Relaxed structures from a DFT study of atomic H adsorbed on Si-terminated TaSi2(10-12) precovered with 19.6 F per nm²

They can include metastable forms and reference structures, such as a clean host or a free molecule. Learned potentials proposed many of the starting structures, and made any amorphous part.

A slab (F30HSi60Ta27), relaxed in rev-vdW-DF2 with the first 45 atoms held:
118
Lattice="14.3049 0 0 -4.6427 10.6756 0 0 0 22.5" pbc="T T F"
Si 10.787 1.638 6
Si 6.519 2.264 6.038
Si -0.298 5.197 6
Si 9.74 5.822 6.038
Si 2.923 8.755 6
Si -1.344 9.381 6.038
Si 13.721 0.529 6.488
Si 2.636 4.087 6.488
Si 5.857 7.646 6.488
Ta 8.317 0.564 6.88
Si 4.068 1.101 6.86
Ta 11.538 4.123 6.88
Si 7.289 4.66 6.86
Ta 0.454 7.681 6.88
Si 10.509 8.218 6.86
Ta 0.257 3.004 7.31
Ta 3.478 6.563 7.31
Ta 6.698 10.121 7.31
Ta 1.67 0.107 7.74
Ta 4.891 3.665 7.74
Ta 8.112 7.224 7.74
Si 9.069 3.049 7.759
Si -2.015 6.607 7.759
Si 1.205 10.166 7.759
Si 12.182 1.921 8.132
Si 1.098 5.48 8.132
Si 4.319 9.038 8.132
Si 6.761 2.045 8.581
Si 2.493 2.671 8.62
Si 9.981 5.604 8.581
Si 5.714 6.229 8.62
Si -1.103 9.162 8.581
Si 8.935 9.788 8.62
Si 9.695 0.936 9.069
Si -1.389 4.494 9.069
Si 1.831 8.053 9.069
Si 0.042 1.508 9.442
Si 3.263 5.067 9.442
Si 6.483 8.625 9.442
Ta 4.291 0.971 9.461
Ta 7.512 4.53 9.461
Ta 10.733 8.088 9.461
Ta 10.536 3.411 9.891
Ta -0.548 6.97 9.891
Ta 2.672 10.528 9.891
Ta 11.91 0.499 10.227
Ta 0.841 4.104 10.322
Si 5.089 3.43 10.389
Si 8.287 6.953 10.356
Ta 4.088 7.652 10.365
Si -2.828 10.518 10.378
Si 8.22 2.311 10.73
Si 11.369 5.907 10.667
Si 0.328 9.427 10.7
Si 2.77 2.421 11.096
Si 12.735 3.001 11.236
Si 5.979 5.96 11.229
Si 9.178 9.562 11.153
Si 1.766 6.735 11.307
Si 4.887 10.138 11.297
Si 5.733 1.308 11.62
Si 8.862 4.833 11.637
Si -2.109 8.422 11.669
Si -0.896 5.345 11.854
Ta 0.212 1.35 12.109
Si 10.358 1.939 12.136
Ta 3.482 4.893 12.136
Ta 6.765 8.464 12.078
Si 2.399 9.194 12.105
Ta 3.389 0.22 12.344
Ta 9.888 7.274 12.408
Ta 6.666 3.702 12.454
Si 12.268 0.168 12.713
Si 1.438 3.487 12.776
Ta 11.064 4.523 12.808
Ta 7.987 0.936 12.903
Ta 0.14 8.278 13.047
F -0.482 6.139 13.324
Si 4.896 6.909 13.269
H 0.084 10.099 13.339
F 8.101 7.442 13.473
F 3.724 7.918 13.933
F 10.072 8.892 13.929
F 3.728 1.63 13.977
Si 4.042 3.299 14.082
Si -3.856 10.539 14.103
F -1.625 3.87 14.185
F 7.151 4.998 14.163
Si -0.861 2.35 14.288
F -2.216 10.282 14.332
F 5.686 3.001 14.368
Si 2.348 5.731 14.381
F 1.368 7.11 14.435
F 4.682 10.428 14.436
Si 5.921 9.306 14.534
F 9.927 3.902 14.62
F 6.698 0.404 14.659
F -1.639 7.797 14.8
F 12.132 1.643 14.909
F 1.146 4.746 14.892
Si -2.9 6.704 14.921
Si 8.852 2.591 14.977
Si 6.217 6.084 15.089
Si 1.114 9.723 15.143
F 7.118 9.918 15.401
F 0.026 2.601 15.585
F 3.504 3.411 15.581
F -4.327 10.656 15.619
F 3.131 6.052 15.733
F 5.297 8.397 15.738
F -2.219 5.587 15.838
F 7.387 6.84 15.844
F 10.377 7.386 15.93
F 9.77 1.77 15.993
F 7.862 3.342 15.987
F 0.038 10.499 16.036
F 5.554 5.145 16.172
F 2.147 9.065 16.164

A slab (F30HSi60Ta27), relaxed in rev-vdW-DF2 with the first 45 atoms held:
118
Lattice="14.3049 0 0 -4.6427 10.6756 0 0 0 22.5" pbc="T T F"
Si 10.787 1.638 6
Si 6.519 2.264 6.038
Si -0.298 5.197 6
Si 9.74 5.822 6.038
Si 2.923 8.755 6
Si -1.344 9.381 6.038
Si 13.721 0.529 6.488
Si 2.636 4.087 6.488
Si 5.857 7.646 6.488
Ta 8.317 0.564 6.88
Si 4.068 1.101 6.86
Ta 11.538 4.123 6.88
Si 7.289 4.66 6.86
Ta 0.454 7.681 6.88
Si 10.509 8.218 6.86
Ta 0.257 3.004 7.31
Ta 3.478 6.563 7.31
Ta 6.698 10.121 7.31
Ta 1.67 0.107 7.74
Ta 4.891 3.665 7.74
Ta 8.112 7.224 7.74
Si 9.069 3.049 7.759
Si -2.015 6.607 7.759
Si 1.205 10.166 7.759
Si 12.182 1.921 8.132
Si 1.098 5.48 8.132
Si 4.319 9.038 8.132
Si 6.761 2.045 8.581
Si 2.493 2.671 8.62
Si 9.981 5.604 8.581
Si 5.714 6.229 8.62
Si -1.103 9.162 8.581
Si 8.935 9.788 8.62
Si 9.695 0.936 9.069
Si -1.389 4.494 9.069
Si 1.831 8.053 9.069
Si 0.042 1.508 9.442
Si 3.263 5.067 9.442
Si 6.483 8.625 9.442
Ta 4.291 0.971 9.461
Ta 7.512 4.53 9.461
Ta 10.733 8.088 9.461
Ta 10.536 3.411 9.891
Ta -0.548 6.97 9.891
Ta 2.672 10.528 9.891
Ta 0.837 4.059 10.24
Ta 11.955 0.494 10.342
Ta 4.074 7.673 10.335
Si 5.042 3.433 10.4
Si 8.267 6.984 10.402
Si -2.805 10.534 10.368
Si 8.181 2.33 10.678
Si 11.403 5.877 10.671
Si 0.298 9.452 10.74
Si 9.217 9.487 11.124
Si 2.721 2.462 11.203
Si 5.964 5.962 11.243
Si 1.693 6.695 11.214
Si 4.935 10.25 11.235
Si 12.73 3.05 11.278
Si 5.684 1.337 11.636
Si 8.912 4.868 11.606
Si -2.143 8.446 11.632
Ta 6.651 8.446 11.963
Ta 0.165 1.292 12.139
Si 10.152 2.14 12.124
Si -0.814 5.555 12.132
Si 2.417 9.099 12.118
Ta 3.495 5.023 12.155
Ta 6.696 3.729 12.404
Ta 9.943 7.251 12.435
Ta 3.379 0.27 12.485
Si 1.154 4.332 12.719
Ta 7.931 0.985 12.857
Ta 11.126 4.555 12.872
Ta 0.077 8.004 12.853
Si 4.197 7.615 12.953
Si 8.089 10.195 13.101
F 0.845 2.974 13.689
F 10.5 8.722 14.031
H -1.797 10.093 14.029
Si -3.448 10.401 13.964
F 3.308 2.008 14.125
F 7.303 5.013 14.119
F 6.867 7.619 14.122
F 5.667 2.976 14.242
Si 4.068 3.515 14.152
F 8.94 6.697 14.245
Si 12.951 1.911 14.262
F 12.367 3.477 14.369
F 1.29 6.977 14.365
F 4.45 10.429 14.398
Si 4.961 0.007 14.519
F 11.506 1.187 14.477
Si 2.518 5.824 14.481
F -1.356 7.593 14.528
F 6.562 0.545 14.585
F 9.792 3.956 14.662
F 8.315 9.812 14.699
Si -2.288 6.214 14.898
F 0.576 9.098 14.851
Si 8.748 2.626 14.971
Si 4.243 8.87 14.957
Si 7.387 6.377 15.077
F 1.6 4.794 15.332
F 1.231 0.002 15.535
F -0.661 1.863 15.689
F 3.946 3.788 15.721
F 5.936 6.079 15.69
F 3.354 6.499 15.683
F -1.169 5.45 15.752
F 4.502 0.559 15.94
F 2.952 9.056 15.855
F 9.616 1.807 16.035
F 7.699 3.341 15.959
F 11.051 6.836 16.005
F 5.458 8.753 15.965
F 8.18 6.488 16.433

A slab (F30HSi60Ta27), relaxed in rev-vdW-DF2 with the first 45 atoms held:
118
Lattice="14.3049 0 0 -4.6427 10.6756 0 0 0 22.5" pbc="T T F"
Si 10.787 1.638 6
Si 6.519 2.264 6.038
Si -0.298 5.197 6
Si 9.74 5.822 6.038
Si 2.923 8.755 6
Si -1.344 9.381 6.038
Si 13.721 0.529 6.488
Si 2.636 4.087 6.488
Si 5.857 7.646 6.488
Ta 8.317 0.564 6.88
Si 4.068 1.101 6.86
Ta 11.538 4.123 6.88
Si 7.289 4.66 6.86
Ta 0.454 7.681 6.88
Si 10.509 8.218 6.86
Ta 0.257 3.004 7.31
Ta 3.478 6.563 7.31
Ta 6.698 10.121 7.31
Ta 1.67 0.107 7.74
Ta 4.891 3.665 7.74
Ta 8.112 7.224 7.74
Si 9.069 3.049 7.759
Si -2.015 6.607 7.759
Si 1.205 10.166 7.759
Si 12.182 1.921 8.132
Si 1.098 5.48 8.132
Si 4.319 9.038 8.132
Si 6.761 2.045 8.581
Si 2.493 2.671 8.62
Si 9.981 5.604 8.581
Si 5.714 6.229 8.62
Si -1.103 9.162 8.581
Si 8.935 9.788 8.62
Si 9.695 0.936 9.069
Si -1.389 4.494 9.069
Si 1.831 8.053 9.069
Si 0.042 1.508 9.442
Si 3.263 5.067 9.442
Si 6.483 8.625 9.442
Ta 4.291 0.971 9.461
Ta 7.512 4.53 9.461
Ta 10.733 8.088 9.461
Ta 10.536 3.411 9.891
Ta -0.548 6.97 9.891
Ta 2.672 10.528 9.891
Ta 11.917 0.514 10.313
Ta 0.842 4.062 10.314
Ta 4.058 7.642 10.303
Si 5.061 3.413 10.405
Si 8.283 6.972 10.406
Si -2.798 10.513 10.395
Si 8.198 2.327 10.67
Si 11.348 5.915 10.746
Si 0.352 9.466 10.705
Si 5.97 5.933 11.145
Si 2.801 2.378 11.18
Si 12.764 2.939 11.242
Si 1.715 6.683 11.244
Si 9.183 9.482 11.196
Si 4.91 10.192 11.26
Si 5.683 1.276 11.619
Si 8.915 4.876 11.637
Si -2.152 8.423 11.662
Si -0.889 5.264 11.842
Si 10.244 1.971 12.036
Ta 0.232 1.266 12.116
Ta 6.666 8.426 12.115
Si 2.471 9.149 12.079
Ta 3.371 4.905 12.176
Ta 3.445 0.157 12.441
Ta 6.696 3.687 12.418
Ta 9.897 7.305 12.517
Ta 7.919 0.996 12.835
Si 1.366 3.477 12.799
Ta 11.101 4.372 12.829
Si 4.542 7.104 12.785
Si 12.337 0.035 12.872
Ta 0.167 8.192 12.9
F -0.336 6.131 13.25
H 4.011 4.218 13.926
F 6.895 5.167 13.973
Si 7.2 6.866 14.078
F 9.89 8.928 14.118
F 3.872 1.506 14.164
Si -0.75 2.41 14.197
F 5.717 2.989 14.207
F -0.04 3.954 14.193
Si -3.834 10.531 14.158
F 11.998 3.055 14.298
F 1.633 7.31 14.345
Si 5.491 9.281 14.297
F -2.189 10.117 14.289
F 11.815 0.574 14.363
F 8.822 6.624 14.441
F 4.496 10.644 14.351
F 9.706 4.121 14.535
Si 2.373 5.806 14.541
F 6.576 0.569 14.597
Si -2.734 6.964 14.574
F 4.18 8.27 14.601
F -1.253 7.766 14.717
F -2.273 5.394 14.791
Si 8.707 2.78 14.88
Si 4.11 2.991 14.89
Si 0.968 9.89 14.951
F 2.554 3.075 15.344
F 1.273 5.323 15.598
F 3.609 5.975 15.559
F 6.625 6.938 15.567
F 0.583 0.009 15.726
F 9.732 1.973 15.803
F -0.61 2.142 15.752
F 6.095 9.424 15.759
F 7.722 3.465 15.935
F 10.989 7.329 16.011
F 1.986 9.174 15.953
F -0.091 10.52 15.975
F 4.739 2.976 16.337

A slab (F30Si60Ta27), relaxed in rev-vdW-DF2 with the first 45 atoms held:
117
Lattice="14.3049 0 0 -4.6427 10.6756 0 0 0 22.5" pbc="T T F"
Si 10.787 1.638 6
Si 6.519 2.264 6.038
Si -0.298 5.197 6
Si 9.74 5.822 6.038
Si 2.923 8.755 6
Si -1.344 9.381 6.038
Si 13.721 0.529 6.488
Si 2.636 4.087 6.488
Si 5.857 7.646 6.488
Ta 8.317 0.564 6.88
Si 4.068 1.101 6.86
Ta 11.538 4.123 6.88
Si 7.289 4.66 6.86
Ta 0.454 7.681 6.88
Si 10.509 8.218 6.86
Ta 0.257 3.004 7.31
Ta 3.478 6.563 7.31
Ta 6.698 10.121 7.31
Ta 1.67 0.107 7.74
Ta 4.891 3.665 7.74
Ta 8.112 7.224 7.74
Si 9.069 3.049 7.759
Si -2.015 6.607 7.759
Si 1.205 10.166 7.759
Si 12.182 1.921 8.132
Si 1.098 5.48 8.132
Si 4.319 9.038 8.132
Si 6.761 2.045 8.581
Si 2.493 2.671 8.62
Si 9.981 5.604 8.581
Si 5.714 6.229 8.62
Si -1.103 9.162 8.581
Si 8.935 9.788 8.62
Si 9.695 0.936 9.069
Si -1.389 4.494 9.069
Si 1.831 8.053 9.069
Si 0.042 1.508 9.442
Si 3.263 5.067 9.442
Si 6.483 8.625 9.442
Ta 4.291 0.971 9.461
Ta 7.512 4.53 9.461
Ta 10.733 8.088 9.461
Ta 10.536 3.411 9.891
Ta -0.548 6.97 9.891
Ta 2.672 10.528 9.891
Ta 0.83 4.06 10.237
Ta 11.954 0.487 10.339
Ta 4.071 7.678 10.334
Si 5.048 3.441 10.398
Si 8.271 6.991 10.4
Si -2.811 10.536 10.353
Si 8.177 2.327 10.681
Si 11.409 5.878 10.682
Si 0.306 9.444 10.731
Si 9.225 9.503 11.106
Si 2.692 2.478 11.186
Si 5.967 5.988 11.247
Si 1.689 6.695 11.221
Si 4.937 10.254 11.246
Si 12.721 3.034 11.287
Si 5.694 1.346 11.632
Si 8.918 4.876 11.604
Si -2.147 8.461 11.638
Ta 6.69 8.478 11.975
Ta 0.178 1.299 12.106
Si 10.132 2.147 12.138
Si -0.805 5.548 12.141
Si 2.412 9.103 12.119
Ta 3.499 5.036 12.152
Ta 3.384 0.283 12.396
Ta 6.697 3.745 12.396
Ta 9.943 7.262 12.432
Si 1.163 4.289 12.718
Ta 7.914 0.988 12.876
Ta 11.126 4.541 12.878
Si 4.204 7.625 12.947
Ta 0.065 8.016 12.864
Si 8.259 10.113 13.19
F 0.854 2.927 13.688
Si -3.18 10.294 13.926
F -3.751 8.657 14.049
F 3.361 2.048 14.1
F 7.315 5.02 14.116
F 6.857 7.619 14.123
Si 12.923 1.863 14.228
F 5.703 3.014 14.246
Si 4.106 3.547 14.161
F 8.941 6.705 14.248
F 12.351 3.429 14.374
F 1.278 6.964 14.361
F 4.405 10.435 14.42
F 6.448 0.535 14.545
F 11.492 1.131 14.468
Si 2.511 5.818 14.471
F -1.362 7.552 14.532
Si 0.186 10.645 14.525
F 9.786 3.953 14.664
F 8.372 9.748 14.789
Si -2.274 6.164 14.905
F 0.534 9.072 14.86
Si 8.74 2.625 14.992
Si 4.213 8.867 14.964
Si 7.393 6.381 15.08
F 1.608 4.775 15.321
F -3.249 10.611 15.49
F -0.63 1.784 15.623
F 3.977 3.816 15.729
F -1.142 5.404 15.745
F 5.942 6.075 15.69
F 3.348 6.5 15.669
F 2.913 9.041 15.85
F 4.424 0.518 15.964
F 9.625 1.813 16.047
F 7.705 3.356 15.983
F 11.062 6.763 16.022
F 5.427 8.751 15.971
F 8.183 6.494 16.437
